DFT results

Cl-loss channel forming AsClBr⁻ in DEA to gaseous AsCl₂Br; CCSD(T)//ωB97X-D3(BJ) (remark: not checked against measurements; a ground state's spin is unsure); thermodynamic energy threshold E_thr at 0 K: 1.21 eV
a-Al₂O₃ (7.2 F/nm²), C atom (bonded to 3 H and In; one of 2 alike) of intact adsorbed InMe3, surface coverage 0.90 nm⁻²; r2SCAN on r2SCAN+rVV10 geometries (remark: one small patch, and a learned potential made the glass; the surface is metastable, as it has a lower form; at best metastable, as a reacted form is lower; a bond of the surface opens); ground-state Bader charge of C: -0.39 e; QTAIM charge of C in the presence of the core hole, including the hole's charge: -1.20 e; Bader electron gain ΔN of the adsorbate in response to core ionization (overestimates the transferred charge): 0.07; initial-state C 1s CLS range over like atoms (max − min): 0.20 eV
(Sr, Ti)-codoped w-AlN with Sr on 25% and Ti on 25% of cation sites, unstressed, disorder represented by a single Al₂₄Sr₁₂Ti₁₂N₄₈ quasirandom cell; HSE06 (remark: not checked against measurements); a-axis lattice constant: 3.374 Å; c-axis lattice parameter: 5.235 Å
near-interfacial V_O defect containing 2 added F atoms, a-Al₂O₃ on a-In₃GaZn₂O₈, d_int = 0.6 Å (in a-In₃GaZn₂O₈, from interface #2); HSE06 (remark: one site in one model; not checked against measurements); total energy gain from adding 2 free F atoms, charge state 0 throughout: 10.34 eV
gas-phase dissociative ionization e⁻ + AlMe(OtBu) → Al(OtBu)⁺ + CH3 + 2 e⁻; CCSD(T)//ωB97X-D3(BJ) (remark: not checked against measurements); thermodynamic energy threshold E_thr at 0 K: 9.85 eV
InGaZnO₄ (amorphous, low density, 5.24 g/cm³), O atom (neighbours Ga at 1.96 Å (which has 3 O), In at 2.15 Å (5 O), In at 2.29 Å (6 O), In at 2.33 Å (6 O); 3.37 Å from the defect) at an O vacancy holding one H (charge 0; as H on metal; the missing O was bonded to 2 Ga and 1 Zn; nearest metals Ga at 1.8 Å, Ga at 2.0 Å, Zn at 2.3 Å, In at 3.4 Å and In at 3.9 Å); HSE06 on r2SCAN geometries (remark: not checked against measurements; a learned potential made the glass; it may ionize in a larger cell; this form is never the stable one in HSE06); ¹⁷O a_iso: -87.0 MHz; principal value of A(¹⁷O) with the smallest magnitude: -75.0 MHz; intermediate-magnitude principal value of the ¹⁷O hyperfine tensor: -75.0 MHz; largest-magnitude principal value of the ¹⁷O hyperfine tensor: -112 MHz
interstitial O₂ molecule in a-InGaZnO of composition In:Ga:Zn = 3:1:1, charge -2, as a peroxide ion, with O bonded to In at 2.21 Å, In at 2.30 Å, and O bonded to In at 2.17 Å, In at 2.28 Å; r2SCAN (remark: a learned potential made the glass; in a larger cell the conduction band may take its electrons); O–O bond length: 1.491 Å; highest local vibrational mode frequency of the defect (harmonic, frozen host): 863 cm-1; mean QTAIM charge of those O atoms: -0.70 e
gas-phase dissociative electron attachment e⁻ + SnMe(NH2)2 → Sn(NH2)2 + CH3⁻; ωB97M-V//ωB97X-D3(BJ) (remark: not checked against measurements); thermodynamic energy threshold E_thr at 0 K: 0.80 eV
reaction H₂O₂ + In(OH)₂(NH₂)(H₂O) → In(OH)₂(ONH₂)(H₂O) + H₂O in aqueous solution, 1 M in pure H2O, no dissociation, no explicit solvent waters; r2SCAN-D4/SMD//B3LYP-D4 (remark: checked against only a few measurements); Gibbs free energy of reaction at 25 °C: -71.7 kJ/mol
TiI₄* → TiI₃* + I* on Si-terminated C54-TiSi₂(111) (8.8 preadsorbed Si/nm²), 1.36 nm² of surface per periodic cell; harmonic transition-state theory on r2SCAN+rVV10//rev-vdW-DF2 (remark: the same calculation in rev-vdW-DF2 missed its lab check on clean surfaces' barriers; may be too fast, as any rise to the separated fragments isn't counted); log10 of the forward rate constant in s⁻¹ at 200 °C: 10.9; log10 of the forward rate constant in s⁻¹ at 300 °C: 11.1; log10 of the forward rate constant in s⁻¹ at 400 °C: 11.3; log10 of the probability of reaction per surface impingement from the gas at 300 °C: 0.0
zinc oxide [P6₃mc, hexagonal], 1/3[-12-10](10-10) slip, narrowly spaced planes, interplanar spacing 0.93 Å; PBEsol on r2SCAN geometries (remark: not checked against measurements); γus (normal relaxation only): 1563 mJ/m²
the gas-phase dissociative ionization e⁻ + NbCl5(CO) → NbCl4(CO) + Cl⁺ + 2 e⁻; PBE0-D3(BJ)//ωB97X-D3(BJ) (remark: not checked against measurements); thermodynamic energy threshold E_thr at 0 K: 15.79 eV
B1 titanium carbide; rev-vdW-DF2 (remark: not checked against measurements); Gibbs formation energy at 200 °C, harmonic phonons: -0.930 eV atom⁻¹; Gibbs formation energy at 300 °C, harmonic phonons: -0.925 eV atom⁻¹; Gibbs formation energy at 400 °C, harmonic phonons: -0.920 eV atom⁻¹
free pair of neutral carbon and zirconium atoms, projectile: Zr, target: C at rest, energy: lab frame, scattering: classical, potential: repulsive part, state: lowest found; scalar-relativistic r2SCAN (remark: not checked against measurements); Sn(E = 860 eV): 433 eV Å²; Sn(E = 2579 eV): 768 eV Å²; Sn(E = 8595 eV): 1180 eV Å²; Sn(E = 25785 eV): 1530 eV Å²
dissociative electron attachment to gas-phase Ti(SH)₂ forming SH⁻ and Ti(SH); PBE0-D3(BJ)//ωB97X-D3(BJ) (remark: not checked against measurements); thermodynamic energy threshold E_thr at 0 K: 1.49 eV
gas-phase negative ion formation via e⁻ + HfHCl₃ → HfHCl₂ + Cl⁻; PBE0-D3(BJ)//ωB97X-D3(BJ) (remark: not checked against measurements); thermodynamic energy threshold E_thr at 0 K: 1.83 eV